Formula	Space group	Case	Functional	Remark	Result
FePd3Au	C2/c	(001) surface, 9.0 Å film	HSE06	doubtful: it includes the strain energy of another functional's geometry	γ_surf 1.2 J/m2
Ta3Bi2S6	P63/mcm	neutral S-on-Bi antisite, 44-atom cell, from the pure elements	r²SCAN	-	E_f 0.9 eV
Y3Zn4Ga4	C2/m	-	HISS	-	DOS within ~0.4 eV of EF 0.183 states/eV per atom
In4Ga3N7	Cm	As at the N position (site 6 of 7), 1 out of 21	PBE0+SOC	-	theoretical widest band gap in the vicinity of the Fermi level 1.000 eV; theoretical energy gap between occupied and unoccupied states 1.000 eV
tetragonal Mg2TiO4	-	Bi at the Ti position, 1 out of 4	LAK	-	M_tot per cell 0.959 Bohr magnetons; largest local magnetic moment (spin contribution) 0.170 Bohr magnetons
Ta2NbIn2Se6(10-11) slab	R32	film 10.1 angstroms in thickness	r²SCAN	-	WF 4.3 eV
MgZr2Ir3	P4/mmm	Ni at the Ir position (next to 6 Ir, 4 Mg and 4 Zr), 1 out of 12	TM	-	DOS within ~0.4 eV of EF 0.557 states/eV per atom
Pt3B2	R-3c	-	HSE06	-	ΔHf -0.3 eV per atom
Sr2CuO2Cl2	I4/mmm	I substituting for Cl, 1 in 10	HSE06	-	substitutional energy 1.4 eV
Au2AgTe4	C2/c	-	r²SCAN+D3(BJ)	-	DOS within ~0.4 eV of EF 0.388 states/eV per atom
GeSi3C3Sn	C2	-	r²SCAN	-	lattice parameter along the a axis 10.65 Å; unit-cell edge length b 4.795 Å; c-axis length 9.585 Å
TiHf2NbC4	R3m	neutral Ti-on-Nb antisite defect, 32-site supercell, all Δμ = 0 relative to the elemental phases	PBEsol	-	E_f -0.4 eV
ScCuIn(10-10) slab	P-62m	film 12.7 angstroms in thickness	r²SCAN	-	DOS within ~0.2 eV of EF 0.549 states/eV per atom
Ti2GaN	P63/mmc	Zr at the Ti position, 1 out of 16	rev-vdW-DF2	-	DOS within ~0.4 eV of EF 0.446 states/eV per atom
ordered In0.25Al0.75N	P21	Si at the N position (site 1 of 4), 1 out of 16	HSE06	-	theoretical widest band gap in the vicinity of the Fermi level 1.099 eV; theoretical energy gap between occupied and unoccupied states 1.073 eV; M_tot per cell 1 Bohr magnetons; largest local magnetic moment (spin contribution) 0.282 Bohr magnetons
Co3Pt2Al	-	film, in (110) orientation,, film thickness ca. 8 Å, Miller indices {110} in the underlying tetragonal lattice, Cu substitution at the outermost Al positions	HSE06	-	total magnetic moment per atom 1.1 μ_B/atom
Pd4CuAl3(110) slab	P4/mmm	film 6.4 angstroms in thickness	PET-OMAD-S (machine-learned potential)	-	γ_surf 1.3 J/m2
Ti4Fe5Al	P4/mmm	-	PBEsol+DMFT	-	long-time d-shell moment in the paramagnet (maximum over sites) 0.202 Bohr magnetons; maximum instantaneous local moment of a d shell 1.665 Bohr magnetons; quasiparticle mass enhancement factor m*/mb 1.281
NaSr2LaS4	P2/m	neutral La-on-Sr antisite defect (site 2 of 2), calculated in a cell of 32 atoms	r²SCAN+rVV10	-	theoretical widest band gap in the vicinity of the Fermi level 2.191 eV; theoretical energy gap between occupied and unoccupied states 0.000 eV
TiAu2	I4/mmm	Si substituting for Ti, 1 in 9	PBEsol	-	DOS within ~0.4 eV of EF 0.663 states/eV per atom; spin polarization near EF 15.08 %; M_tot per cell 2.007 Bohr magnetons; largest local magnetic moment (spin contribution) 0.245 Bohr magnetons
AgSbSe3(100) slab	C2/m	film 6.8 angstroms in thickness	r²SCAN	-	γ_surf 0.1 J/m2
Zr4ZnInC2	P-6m2	-	r²SCAN	-	ΔHf -0.7 eV per atom
Ni8SnAs2(001) slab	P-1	film 12.0 angstroms in thickness	MACE-MPA-0 (machine-learned potential)	-	γ_surf 1.5 J/m2
Cd2Zn2SSe3	Amm2	Hg at the Cd position, 1 out of 8	PBEsol	-	substitutional energy 0.8 eV
LaSnBi2	C2/m	-	LDA	-	DOS within ~0.4 eV of EF 0.579 states/eV per atom
ScOsGe	P-62m	Si at the Ge position (next to 6 Os and 3 Sc), 1 out of 9	r²SCAN	-	DOS within ~0.4 eV of EF 0.242 states/eV per atom
Gd2OS2(110) slab	P21/c	film 10.6 angstroms in thickness	HISS	-	theoretical energy band gap 3.3 eV
ordered Ba0.8Ca0.2F2	I4/m	neutral vacant F site (7-fold site), calculated in a cell of 30 atoms	HSE06	-	theoretical widest band gap in the vicinity of the Fermi level 6.648 eV; theoretical energy gap between occupied and unoccupied states 1.019 eV; M_tot per cell 1 Bohr magnetons; largest local magnetic moment (spin contribution) 0.039 Bohr magnetons
ScIn2AlN4(11-20) slab	R3m	film 7.9 angstroms in thickness	vdW-DF3-opt2	-	WF 4.6 eV
Sc5ZrSb6(010) slab	C2/m	film 18.4 angstroms in thickness	r²SCAN	-	DOS within ~0.2 eV of EF 0.299 states/eV per atom
Hf4AlC2Se	P-6m2	Br at the Se position, 1 out of 4	MACE-MPA-0 (machine-learned potential)	-	substitutional energy 1.1 eV
LaO3(001) slab	Cmcm	film 8.3 angstroms in thickness	r²SCAN	-	average nearest-neighbor distance 1.814 Å; film thickness measured between the outermost atomic centers 6.390 Å; shortest interatomic distance 1.310 Å